Calculated properties

* α-Al2O3 (space group R-3c), F on O's site next to N on O's site, charge -1, spin 1/2, about C1 symmetry, nucleus: N with 4 Al at 1.83 to 1.90 Å, part of the defect, 3.24 Å from the atom with the most spin: PBEsol on HSE06 geometries (remark: this charge is never the stable one) isotropic part of the nitrogen-14 hyperfine tensor 13.6 MHz, dipolar hyperfine coupling T of ¹⁴N (A∥ = A_iso + 2T) 0.60 MHz, ¹⁴N quadrupole coupling constant e²qQ/h -0.60 MHz, spin density integrated over the atom's Voronoi cell 0.020 electrons
* amorphous Si₂N₂O terminated with 1.7 NH₂, 3.4 OH and 3.4 NH per nm², O atom (in O2; bonded to O; accepting an H bond from N) of reacted O3 (split into O2 (on Si) and H2NO (with NH2 from the slab, with no bond to the surface)), 0.85 nm⁻² coverage: HSE06 ΔSCF on r2SCAN+rVV10 geometries (remark: its lab check passed, but had no case like this; one small patch, and a learned potential made the glass; the surface is metastable, as it has a lower form; other products may be lower; less sure, as electrons probably drifted into a level that the hole pulls down) BE(O 1s) relative to E_vac of the surface prior to adsorption (single-line experimental calibration) 536.91 eV, oxygen 1s core-electron binding energy shift (ΔCEBE) from the same level in the substrate 0.59 eV
* amorphous In-Ga-Zn oxide (In:Ga:Zn = 2:3:1), H atom (neighbours Ga at 1.76 Å (which has 4 O), Zn at 1.84 Å (2 O), Ga at 1.92 Å (4 O); nearest O at 2.36 and 2.42 Å) at an O vacancy holding one H (charge -1; as H on metal; the missing O was bonded to 1 In, 2 Ga and 1 Zn; nearest metals Zn at 1.6 Å, Ga at 2.0 Å, Ga at 2.1 Å, In at 2.5 Å and Ga at 2.9 Å): r2SCAN (remark: such values missed their lab check, which had only other elements; a learned potential made the glass; it may ionize in a larger cell; metals trap two of the electrons, and in HSE06 such forms are almost never as stable as charge +1) ²H NMR quadrupolar coupling parameter C_Q -0.040 MHz, electric field gradient asymmetry parameter 0.29
* hydroxylated m-ZrO₂(1̄11) (4.5 μ-OH per nm²), band of the Zr-O stretch of O bonded to Hf and Zr (mixed with the antisymmetric Zr-O stretch of O bonded to Hf and three Zr; one mode per cell) at the reacting site after the step O-HfCl3* + H2O → O-HfCl2(OH)* + HCl (earlier: HfCl4 binds at O-H and loses Cl as HCl), 1.3 nm² surface cell: r2SCAN+rVV10 (remark: not checked against measurements; the product may have lower forms; less sure, as it couples to atoms that were held) infrared intensity per cell for polarization perpendicular to the surface 14 km/mol
* c-In₂O₃, sodium dopant on an indium site (Na_In), 6-fold O-coordinated In site, mean distance 2.19 Å, total magnetic moment 1 μB for q = +1 and 0 μB for q = 0: HSE06 + one-dimensional multiphonon theory (remark: the same atoms are lower as another defect; the carrier changes its orbital on the way; the host also self-traps holes; from an extrapolated curve; such values missed their lab check badly, and real capture can be far faster) hole capture cross-section σ_p at 300 K via direct multiphonon emission, defect charge q = 0 before capture 1.1e-15 cm², hole capture cross-section σ_p at 150 K via direct multiphonon emission, defect charge q = 0 before capture 7.9e-16 cm², hole capture cross-section σ_p at 450 K via direct multiphonon emission, defect charge q = 0 before capture 1.3e-15 cm², nonradiative hole capture coefficient at 300 K, direct multiphonon emission, for a centre initially in charge state 0 5.8e-09 cm³/s, apparent activation energy E_σ for hole capture at charge 0, from the cross-section near 300 K 0.01 eV
* Cu(111) (clean surface), C atom (bonded to 2 H, N and C; one of 4 alike) of intact adsorbed SiH2(NEt2)2, 0.67 nm⁻² coverage: r2SCAN ΔSCF on r2SCAN+rVV10 geometries (remark: its lab check passed, but had no case like this) C 1s core-level binding energy (CLBE, Fermi-level reference, aligned to one measured peak) 285.90 eV
* alpha-GaN, germanium dopant on a gallium site complexed with a lithium dopant on a gallium site (Ge_Ga–Li_Ga), most favourable atomic arrangement for each defect charge: HSEsol (remark: its two charges lie on unlike sites or axes; not checked against measurements) (+1/0) donor level above the valence band 0.21 eV, d(E_T − E_V)/dp, +1/0 level -8 meV/GPa, pressure coefficient of the depth of the (+1/0) charge transition level below the conduction band edge 45 meV/GPa
* inward transport of hydrogen atoms at the (100)-oriented molybdenum surface, 1.3 hydrogen atoms nm⁻², shallow (≤ 2.15 Å) to deeper (2.15–4.3 Å) subsurface site, each the most stable in its range, no quantum tunneling: r2SCAN+rVV10 + harmonic transition-state theory on rescaled rev-vdW-DF2 geometries and vibrations (remark: the same calculation in rev-vdW-DF2 missed its lab check) log₁₀(k/s⁻¹) at 200 °C 9.1, log₁₀(k/s⁻¹) at 300 °C 9.8, log₁₀(k/s⁻¹) at 400 °C 10.3
* vacancy-containing Hf₀.₅Zr₀.₅O₂, antipolar o-phase (Pbca), 1.56% of O lattice sites unoccupied without compensation, film constrained in plane to the (001) net of the polar phase, biaxially strained by +2%, own lowest-energy orientation, alloy modeled by one Hf₁₆Zr₁₆O₆₃ SQS: r2SCAN+rVV10 mean net Bader charge of Hf 2.73 e, mean net Bader charge of Zr 2.61 e, mean net Bader charge of O -1.36 e
* OH-terminated α-cristobalite SiO₂(101) with 4.9 single Si-OH groups per nm², band of the bend of OH bonded to Hf and Si (mixed with the Si-O stretch of O bonded to Hf and Si; 2 modes per cell) at the reacting site after the step O-HfI3* + NH3 → O-HfI2(NH2)* + HI (earlier: HfI4 binds at O-H and loses I as HI), 1.6 nm² surface cell: PBEsol (remark: not checked against measurements; another conformer than in r2SCAN+rVV10; the product may have lower forms) infrared intensity per cell for polarization perpendicular to the surface 560 km/mol
* zinc blende GeSi, tantalum dopant on a silicon site (Ta_Si), an ordered alloy, charge 0, spin 1/2, about D2d symmetry, nucleus: Ge with 4 Si at 2.39 to 2.40 Å, 6.07 Å from the atom with the most spin, mean of 8 alike: HSE06 (remark: the isotropic part lacks core polarization) isotropic hyperfine coupling A_iso of the ⁷³Ge nucleus -0.37 MHz, anisotropic ⁷³Ge hyperfine coupling constant b (A∥ = a + 2b) -0.06 MHz
* wurtzite AlN, lithium dopant on an aluminum site complexed with interstitial hydrogen (Li_Al–Hᵢ), charge 0, spin 1/2, about Cs symmetry, nucleus: N with 3 Al at 1.89 to 1.93 Å and 1 Li at 2.10 Å, with the most spin: HSE06 isotropic part of the nitrogen-14 hyperfine tensor 19.6 MHz, dipolar hyperfine coupling T of ¹⁴N (A∥ = A_iso + 2T) 35.2 MHz, ¹⁴N quadrupole coupling constant e²qQ/h 5.63 MHz, asymmetry parameter η 0.05, spin density integrated over the atom's Voronoi cell 0.752 electrons, integrated s spin density inside the atomic PAW sphere 0.017 electrons
* amorphous In-Ga-Zn oxide (In:Ga:Zn = 1:4:1), O atom (bonded to 3 Ga; 3.05 Å from the defect) at an O vacancy holding one H (charge -1; as H on metal; the missing O was bonded to 2 Ga; nearest metals Ga at 1.9 Å, Ga at 2.3 Å, Zn at 2.6 Å, Ga at 2.9 Å and Zn at 3.0 Å): LAK on r2SCAN geometries (remark: such values missed their lab check; a learned potential made the glass; metals trap two of the electrons, and in HSE06 such forms are almost never as stable as charge +1; the sign means little, as η is near 1) ¹⁷O quadrupole coupling C_Q (eQV_zz/h) 3.08 MHz
* bond cleavage in NH₃* yielding NH₂* and H* on the (211) facet of Rh after preadsorption of 1.7 C5H4Et per nm², supercell area of 1.78 nm²: harmonic transition-state theory on r2SCAN+rVV10//rev-vdW-DF2 (remark: the same calculation in rev-vdW-DF2 missed its lab check on clean surfaces' barriers; the slab's lower magnetic state isn't used) lg(k_fwd/s⁻¹) at 200 °C 4.1, lg(k_fwd/s⁻¹) at 300 °C 5.5, lg(k_fwd/s⁻¹) at 400 °C 6.5, common logarithm of the rate constant of the back reaction in s⁻¹ per site, at 300 °C and unit coverages 0.9
* tetragonal MgSe₂Zn (space group P4̄m2), bismuth dopant on a selenium site (Bi_Se), chemically ordered alloy: DD-RSH-CAM nearest-neighbor Bi-Zn distance (charge state -1) 2.57 angstrom, off-centre displacement of the Bi atom at charge -1 0.09 angstrom
* zero-bias MIM junction of FE HfO₂(001) (Pca2_1) with Cu(111) on both sides, 8-cation-layer monodomain film, abrupt interfaces, face-centered cubic copper strained to match, cubic fluorite as the polarization reference: RPBE on r2SCAN+rVV10 geometries (remark: the same calculation in r2SCAN+rVV10 missed its lab check; the electrode is strained by up to 5.3%; includes any change in the interface's bonding) change in electron Schottky barrier height on polarization reversal (P away from minus toward the electrode) -0.57 eV
* amorphous indium gallium zinc oxide with an atomic ratio of In:Ga:Zn = 3:2:1, Ga atom (bonded to 4 O; 3.40 Å from the defect) at interstitial H (charge -1; as H on metal; nearest metals Ga at 1.6 Å, Zn at 1.8 Å, Ga at 2.9 Å, Ga at 3.2 Å and In at 3.4 Å): r2SCAN (remark: such values missed their lab check; a learned potential made the glass; usually not the lowest form at this charge) ⁷¹Ga C_Q 25.3 MHz, electric field gradient asymmetry parameter 0.47
* amorphous InGaO_x (In/Ga = 3/1), O atom (bonded to 3 In; 2.56 Å from the defect) at interstitial H (charge +1; as a hydroxyl; nearest metals In at 2.7 Å, In at 2.7 Å, In at 2.8 Å, In at 2.9 Å and In at 3.0 Å): HSE06 on r2SCAN geometries (remark: such values missed their lab check; a learned potential made the glass; includes a lasting rearrangement of the glass) ¹⁷O quadrupole coupling C_Q (eQV_zz/h) 4.49 MHz
* cubic Au (space group Fm3̄m), freestanding [110]-oriented nanowire, 2.05 nm in diameter,, 55 atoms per unit cell: RPBE on rescaled r2SCAN geometries Fermi-level DOS per atom 0.302 states/(eV atom)
* amorphous phase of La₂Si₂O₇, reaction Si-O + NH3 → Si-NH2 + H-O of one molecule with one Si-O bond, at one 1.63 Å bond between the attacked Si (bonded to 4 O) and the leaving O (bonded to 1 Si and 2 La, at 100° and 130° to the bond), selected for its low transition state: PBE0-D3(BJ) on r2SCAN+rVV10 geometries (remark: the same calculation in r2SCAN+rVV10 missed its lab check on reaction energies; a learned potential made the glass; other bonds change too; the search is unsure in glasses with a metal; includes a lasting rearrangement of the glass) ΔE_r with respect to the isolated gas molecule and the empty glass host (exothermic if < 0) -0.30 eV
* Si₃H₈(a) → SiH₃SiHSiH₃(a) + H(a) on Si-terminated t-MoSi₂(112) predosed to a coverage of 6.5 Br atoms/nm², supercell area of 1.24 nm²: harmonic transition-state theory on rev-vdW-DF2 (remark: this method missed its lab check on clean surfaces' barriers; the surface itself rearranges; the layer rearranges into a higher form than its reference, and a lower one may exist; the layer has a lower arrangement that the search missed) common logarithm of the rate constant of the back reaction in s⁻¹ per site, at 300 °C and unit coverages 2.2
* LaCl₃(101̄0), reaction La* + 3 Cl* + 3 CH3COOH(g) → La vacancy + La(CH3COO)3(g) + 3 HCl(g) at a top La atom (originally bonded to 8 Cl), 1.96 nm² supercell: RPBE//r2SCAN+rVV10 (remark: r2SCAN+rVV10 missed its lab check on which materials etch) total reaction energy per atom removed 2.12 eV
* cubic CoSi (space group P2₁3), free-standing (100) nanofilm (thickness 1.75 nm), 32-atomic-layer slab, both surfaces Co/Si-terminated and cut 0.87 Å above the next Co/Si layer, ordered O adlayer on the top surface at 5.2 atoms/nm²: PBEsol on rescaled r2SCAN geometries DOS at E_F per conductor atom 0.498 states/(eV atom)
* the reaction Al(CH3CH(CH2)CH3)2Cl* → Al(CH3CH(CH2)CH3)Cl* + CH3CH(CH2)CH3* on Al-terminated NiAl(100): harmonic transition-state theory on rev-vdW-DF2 (remark: this method missed its lab check on barriers) lg(k_fwd/s⁻¹) at 200 °C 8.2, lg(k_fwd/s⁻¹) at 300 °C 9.0, lg(k_fwd/s⁻¹) at 400 °C 9.5, common logarithm of the rate constant of the back reaction in s⁻¹ per site, at 300 °C and unit coverages 4.2, base-10 logarithm of the reactive sticking coefficient at 300 °C 0.0